Calculated properties

We ran r2SCAN shifted to the HSE06 gap on Ag$_{2}$SiSe$_{3}$ in P2$_{1}$/c and found that its refractive index at long wavelengths is 2.61, its electronic permittivity is 6.84, its refractive index at 589 nm is 2.95, its birefringence at long wavelengths is 0.028, its birefringence at 589 nm is 0.042 and its onset of direct absorption at 1 per μm is 2.05 eV.
We ran r2SCAN+U shifted to the HSE06 gap on PaFeAsO$_{5}$ in C2/c and found that its refractive index at long wavelengths is 2.05, its electronic permittivity is 4.22, its refractive index at 589 nm is 2.13, its birefringence at long wavelengths is 0.071, its birefringence at 589 nm is 0.086 and its Abbe number is 18.